Relaxed structures from a DFT study of As on Ga's site next to O on As's site in GaAs (F-43m)

They can include metastable forms, forms that only their symmetry keeps from distorting, and reference structures, such as a clean host or a free molecule. Many lattices were held, and may come from another functional. Learned potentials proposed many of the starting structures, and made any amorphous part.

A supercell with the defect (32 As, 31 Ga and 1 O atoms, charge +1), relaxed in r2SCAN:
64
Lattice="0 0 -11.3358 11.3362 0 0 0 -11.3362 0" pbc="T T T"
Ga 8.444 -8.443 -11.266
As 1.42 -4.154 -10.041
As 4.154 -1.42 -10.041
As 1.321 -9.875 -9.871
As 7.035 -9.9 -9.899
As 4.22 -7.105 -9.945
As 9.9 -7.035 -9.898
As 7.104 -4.22 -9.945
As 9.875 -1.32 -9.871
Ga 2.822 -5.63 -8.57
Ga 5.632 -2.821 -8.571
Ga 5.626 -8.482 -8.483
Ga 8.483 -5.625 -8.483
Ga 0.031 -2.799 -8.535
Ga 2.799 -0.031 -8.534
Ga 8.443 -11.257 -8.436
Ga 11.259 -8.442 -8.436
As 4.223 -9.949 -7.101
As 1.433 -7.073 -7.079
As 7.087 -7.087 -7.085
As 4.272 -4.271 -7.135
As 9.948 -4.223 -7.1
As 1.419 -1.419 -7.072
As 7.073 -1.432 -7.08
As 9.897 -9.895 -7.022
Ga 0.004 -5.663 -5.658
Ga 5.677 -5.679 -5.682
Ga 2.869 -2.869 -5.718
Ga 5.664 -0.003 -5.658
Ga 11.332 -11.332 -5.646
Ga 2.825 -8.565 -5.637
Ga 8.479 -8.478 -5.617
Ga 8.564 -2.824 -5.637
As 4.271 -7.134 -4.27
As 1.483 -4.275 -4.271
As 7.132 -4.272 -4.271
As 4.274 -1.483 -4.272
As 1.435 -10.034 -4.157
As 7.097 -9.943 -4.213
As 9.942 -7.095 -4.213
As 10.033 -1.436 -4.157
Ga 2.87 -5.716 -2.865
Ga 5.714 -2.872 -2.865
Ga 5.626 -8.563 -2.816
Ga 0.03 -8.537 -2.804
Ga 8.562 -5.624 -2.816
Ga 0.32 -2.757 -2.759
Ga 2.757 -0.32 -2.758
Ga 8.536 -0.032 -2.802
O 1.831 -1.831 -1.834
As 4.278 -4.279 -1.474
As 4.148 -10.035 -1.422
As 1.413 -7.074 -1.419
As 7.075 -7.075 -1.43
As 10.035 -4.147 -1.422
As 7.072 -1.415 -1.419
As 9.883 -9.883 -1.32
Ga 2.754 -2.754 -0.32
Ga 5.651 -11.327 0
Ga 2.792 -8.532 -0.028
Ga 5.664 -5.664 0.001
Ga 11.327 -5.651 0
Ga 8.532 -2.792 -0.028
As 0.047 -0.047 -0.034

A supercell with the defect (32 As, 31 Ga and 1 O atoms, charge +1), relaxed in HSE06:
64
Lattice="0 0 -11.3358 11.3362 0 0 0 -11.3362 0" pbc="T T T"
Ga 5.651 -11.328 -11.335
Ga 8.445 -8.444 -11.266
Ga 5.665 -5.665 -11.335
As 1.422 -4.152 -10.043
As 4.151 -1.422 -10.043
As 1.313 -9.878 -9.874
As 7.034 -9.899 -9.899
As 4.219 -7.106 -9.947
As 9.899 -7.034 -9.898
As 7.106 -4.219 -9.947
As 9.877 -1.314 -9.874
Ga 2.821 -5.631 -8.572
Ga 5.631 -2.821 -8.572
Ga 5.625 -8.483 -8.483
Ga 8.483 -5.624 -8.482
Ga 0.032 -2.797 -8.537
Ga 2.797 -0.032 -8.537
Ga 8.442 -11.257 -8.435
Ga 11.258 -8.442 -8.436
As 4.221 -9.948 -7.102
As 1.434 -7.073 -7.08
As 7.086 -7.086 -7.086
As 4.272 -4.271 -7.137
As 9.948 -4.221 -7.102
As 1.418 -1.418 -7.072
As 7.073 -1.434 -7.08
As 9.896 -9.895 -7.021
Ga 0.002 -5.664 -5.66
Ga 5.677 -5.677 -5.68
Ga 2.87 -2.87 -5.718
Ga 5.664 -0.002 -5.66
Ga 11.333 -11.333 -5.646
Ga 2.824 -8.565 -5.635
Ga 8.477 -8.477 -5.617
Ga 8.564 -2.824 -5.635
As 4.272 -7.133 -4.271
As 1.482 -4.274 -4.273
As 7.132 -4.271 -4.271
As 4.274 -1.482 -4.273
As 1.435 -10.035 -4.155
As 7.097 -9.943 -4.212
As 9.942 -7.097 -4.212
As 10.035 -1.436 -4.155
Ga 2.872 -5.714 -2.865
Ga 5.713 -2.872 -2.865
Ga 5.626 -8.563 -2.815
Ga 0.031 -8.54 -2.8
Ga 8.563 -5.625 -2.815
Ga 0.325 -2.755 -2.757
Ga 2.755 -0.324 -2.757
Ga 8.539 -0.032 -2.799
O 1.834 -1.833 -1.839
As 4.278 -4.278 -1.472
As 4.146 -10.037 -1.424
As 1.414 -7.073 -1.42
As 7.076 -7.076 -1.43
As 10.037 -4.146 -1.424
As 7.072 -1.415 -1.419
As 9.887 -9.888 -1.312
Ga 2.751 -2.751 -0.325
Ga 2.791 -8.535 -0.03
Ga 11.329 -5.652 0.001
Ga 8.535 -2.791 -0.03
As 0.043 -0.044 -0.026

A supercell with the defect (32 As, 31 Ga and 1 O atoms, charge +1), relaxed in PBEsol:
64
Lattice="0 0 -11.3358 11.3362 0 0 0 -11.3362 0" pbc="T T T"
Ga 8.447 -8.446 -11.267
Ga 5.666 -5.666 -11.332
As 1.421 -4.152 -10.045
As 4.152 -1.421 -10.044
As 1.321 -9.873 -9.869
As 7.034 -9.901 -9.899
As 4.219 -7.107 -9.946
As 9.9 -7.034 -9.899
As 7.106 -4.219 -9.946
As 9.872 -1.322 -9.868
Ga 2.822 -5.63 -8.574
Ga 5.63 -2.821 -8.574
Ga 5.626 -8.483 -8.483
Ga 8.483 -5.625 -8.482
Ga 0.031 -2.799 -8.537
Ga 2.798 -0.031 -8.537
Ga 8.444 -11.255 -8.434
Ga 11.256 -8.443 -8.434
As 4.222 -9.949 -7.102
As 1.434 -7.071 -7.081
As 7.087 -7.087 -7.086
As 4.272 -4.272 -7.138
As 9.949 -4.222 -7.101
As 1.419 -1.419 -7.072
As 7.071 -1.434 -7.081
As 9.895 -9.895 -7.017
Ga 0 -5.665 -5.658
Ga 5.677 -5.676 -5.682
Ga 2.87 -2.87 -5.72
Ga 5.665 0 -5.658
Ga 11.334 -11.334 -5.645
Ga 2.826 -8.563 -5.637
Ga 8.475 -8.475 -5.613
Ga 8.563 -2.825 -5.637
As 4.273 -7.132 -4.272
As 1.483 -4.273 -4.273
As 7.131 -4.272 -4.271
As 4.273 -1.483 -4.272
As 1.439 -10.033 -4.159
As 7.096 -9.942 -4.209
As 9.941 -7.096 -4.21
As 10.033 -1.44 -4.158
Ga 2.872 -5.714 -2.865
Ga 5.714 -2.872 -2.865
Ga 5.623 -8.562 -2.813
Ga 0.031 -8.542 -2.802
Ga 8.561 -5.623 -2.813
Ga 0.322 -2.754 -2.756
Ga 2.754 -0.321 -2.757
Ga 8.542 -0.032 -2.801
O 1.815 -1.814 -1.823
As 4.278 -4.278 -1.472
As 4.145 -10.036 -1.424
As 1.413 -7.073 -1.422
As 7.076 -7.076 -1.43
As 10.036 -4.145 -1.425
As 7.072 -1.414 -1.421
As 9.888 -9.889 -1.318
Ga 2.749 -2.748 -0.323
Ga 5.653 -11.329 -0.001
Ga 2.79 -8.534 -0.029
Ga 11.329 -5.653 -0.001
Ga 8.535 -2.791 -0.029
As 0.063 -0.064 -0.038

A supercell with the defect (32 As, 31 Ga and 1 O atoms, charge +1), relaxed in RPBE:
64
Lattice="0 0 -11.3358 11.3362 0 0 0 -11.3362 0" pbc="T T T"
Ga 8.449 -8.448 -11.266
Ga 5.672 -5.672 -11.331
As 1.421 -4.152 -10.041
As 4.151 -1.421 -10.041
As 1.315 -9.878 -9.875
As 7.032 -9.9 -9.898
As 4.218 -7.108 -9.948
As 9.899 -7.032 -9.898
As 7.108 -4.218 -9.948
As 9.878 -1.314 -9.875
Ga 2.818 -5.628 -8.577
Ga 5.629 -2.818 -8.577
Ga 5.622 -8.481 -8.481
Ga 8.481 -5.622 -8.48
Ga 0.028 -2.796 -8.538
Ga 2.796 -0.028 -8.538
Ga 8.444 -11.254 -8.435
Ga 11.255 -8.443 -8.435
As 4.222 -9.951 -7.101
As 1.439 -7.074 -7.083
As 7.086 -7.086 -7.086
As 4.272 -4.272 -7.141
As 9.95 -4.222 -7.101
As 1.417 -1.417 -7.071
As 7.074 -1.439 -7.084
As 9.894 -9.894 -7.015
Ga 0.001 -5.668 -5.661
Ga 5.675 -5.675 -5.682
Ga 2.869 -2.869 -5.722
Ga 5.669 -0.001 -5.661
Ga 11.333 -11.333 -5.646
Ga 2.823 -8.564 -5.636
Ga 8.473 -8.473 -5.611
Ga 8.564 -2.823 -5.636
As 4.273 -7.132 -4.272
As 1.481 -4.275 -4.274
As 7.132 -4.273 -4.272
As 4.275 -1.481 -4.274
As 1.439 -10.03 -4.158
As 7.098 -9.945 -4.208
As 9.943 -7.096 -4.209
As 10.03 -1.439 -4.157
Ga 2.872 -5.713 -2.864
Ga 5.713 -2.872 -2.864
Ga 5.622 -8.564 -2.812
Ga 0.029 -8.544 -2.8
Ga 8.564 -5.622 -2.812
Ga 0.308 -2.758 -2.761
Ga 2.758 -0.307 -2.762
Ga 8.543 -0.031 -2.798
O 1.806 -1.805 -1.814
As 4.281 -4.281 -1.465
As 4.145 -10.034 -1.425
As 1.412 -7.072 -1.421
As 7.081 -7.081 -1.437
As 10.034 -4.145 -1.425
As 7.071 -1.414 -1.42
As 9.897 -9.897 -1.31
Ga 2.752 -2.752 -0.309
Ga 5.653 -11.328 -0.001
Ga 2.788 -8.536 -0.029
Ga 11.328 -5.653 -0.001
Ga 8.536 -2.788 -0.028
As 0.078 -0.077 -0.05
